compound  symmetry  case  theory  remark  result
chalcopyrite CdSnP2  -  Ca_{Sn}, 1-in-10 replacement  r²SCAN  doubtful: the moment doesn't fit the electron count, so bands are partly filled on this k-mesh  cell spin magnetic moment 1.186 Bohr magnetons; largest atomic spin magnetic moment 0.097 Bohr magnetons
CaCoF5  C2/c  Bi_{Ca}, 1-in-4 replacement  optB86b-vdW  not the ground state  cell spin magnetic moment 15 Bohr magnetons; largest atomic spin magnetic moment 3.029 Bohr magnetons
InGa2AlP4  P3m1  neutral Al vacancy, 32-atom cell  vdW-DF-C09  doubtful: the moment doesn't fit the electron count, so bands are partly filled on this k-mesh  cell spin magnetic moment 0.562 Bohr magnetons; largest atomic spin magnetic moment 0.146 Bohr magnetons
Mg3V2O8  Cmce  Au_{V}, 1-in-4 replacement  OFR2  doubtful: the moment doesn't fit the electron count, so bands are partly filled on this k-mesh  cell spin magnetic moment 1.5 Bohr magnetons; largest atomic spin magnetic moment 0.354 Bohr magnetons
Sn2Ge2AsO7  Cm  well-separated dopants  PBEsol+D3  doubtful: the moment doesn't fit the electron count, so bands are partly filled on this k-mesh  cell spin magnetic moment 1.72 Bohr magnetons; largest atomic spin magnetic moment 0.646 Bohr magnetons
tetragonal zircon BiVO4  I41/amd  Co substituting for V, 1 in 6  PBEsol  doubtful: the moment doesn't fit the electron count, so bands are partly filled on this k-mesh  cell spin magnetic moment 3.333 Bohr magnetons; largest atomic spin magnetic moment 1.923 Bohr magnetons
CdFe2O4  I41/amd  O_{i}⁰, calculated in a cell of 28 atoms  MS-B86bl  -  cell spin magnetic moment 0.000 Bohr magnetons; largest atomic spin magnetic moment 4.045 Bohr magnetons
Cr4CoGaS8  F-43m  P_{S} (next to 1 Co and 3 Cr), 1-in-32 replacement  r2SCAN+rVV10  -  cell spin magnetic moment 57 Bohr magnetons; largest atomic spin magnetic moment 2.947 Bohr magnetons
SrSnTeO6  P312  In_{Sn}, 1-in-6 replacement  PBEsol  -  cell spin magnetic moment 1 Bohr magnetons; largest atomic spin magnetic moment 0.094 Bohr magnetons
Ni8Ge  I4/mmm  V_{Ni}⁰ (next to 2 Ge and 10 Ni), calculated in a cell of 27 atoms  r2SCAN+rVV10  doubtful  cell spin magnetic moment 11.52 Bohr magnetons
wolframite-type GaTaO4  P2/c  Hg substituting for Ga, 1 in 4  DD-RSH-CAM  doubtful  cell spin magnetic moment 0.250 Bohr magnetons; largest atomic spin magnetic moment 0.073 Bohr magnetons
In7GaAsSb7  P1  V_{In}⁰ (site 1 of 7), calculated in a cell of 48 atoms  PBEsol0  doubtful  cell spin magnetic moment 0.500 Bohr magnetons; largest atomic spin magnetic moment 0.058 Bohr magnetons
Rb2CdPb  Cmcm  In_{Pb}, 1-in-8 replacement  TASK  -  cell spin magnetic moment 1 Bohr magnetons
chalcopyrite ZnSiP2  I-42d  Ru_{Zn}, x_Ru = 6.25%  PBEsol  -  cell spin magnetic moment 2 Bohr magnetons; largest atomic spin magnetic moment 0.650 Bohr magnetons
K2MnH6  Fm-3m  Bi_{Mn}, 1-in-4 replacement  LAK  doubtful: the run may have ended in a false, metastable or unconverged electronic or spin state  cell spin magnetic moment 10 Bohr magnetons
high-pressure clinoenstatite (MgSiO3)  C2/c  Cr_{Si}, 1-in-8 replacement  r²SCAN  -  cell spin magnetic moment 2 Bohr magnetons
CsSiTe3  Cc  I substituting for Te (site 2 of 6), 1 in 24  PBEsol  -  cell spin magnetic moment 1 Bohr magnetons; largest atomic spin magnetic moment 0.197 Bohr magnetons
MnCN2  R-3m  As_{N}, 1-in-16 replacement  r²SCAN  -  cell spin magnetic moment 0.000 Bohr magnetons; largest atomic spin magnetic moment 4.393 Bohr magnetons
Mg3Zn3Se4Te2  P3m1  Bi substituting for Te (site 1 of 2), 1 in 6  LDA  doubtful: the moment doesn't fit the electron count, so bands are partly filled on this k-mesh  cell spin magnetic moment 0.554 Bohr magnetons; largest atomic spin magnetic moment 0.240 Bohr magnetons
Cr2TiHf2N5  R-3m  V_{Ti}⁰, calculated in a cell of 40 atoms  r2SCAN+rVV10  doubtful  cell spin magnetic moment 21.18 Bohr magnetons
RbSc5Te8  C2/m  neutral Te vacancy (site 2 of 4), 28-atom cell  vdW-DF  doubtful: the moment doesn't fit the electron count, so bands are partly filled on this k-mesh  cell spin magnetic moment 1.495 Bohr magnetons; largest atomic spin magnetic moment 0.290 Bohr magnetons
Ba3Sb2P  P-62m  Sn_{Sb}, x_Sn = 25%  SCAN  -  cell spin magnetic moment 1 Bohr magnetons; largest atomic spin magnetic moment 0.224 Bohr magnetons
Zr2TiGeO8  I-4  Ga_{Ge}, 1-in-4 replacement  r²SCAN  -  cell spin magnetic moment 0.997 Bohr magnetons; largest atomic spin magnetic moment 0.093 Bohr magnetons
beta-CuCNS  P63mc  Al_{Cu}, 1-in-18 replacement  r²SCAN  -  cell spin magnetic moment 2 Bohr magnetons; largest atomic spin magnetic moment 0.075 Bohr magnetons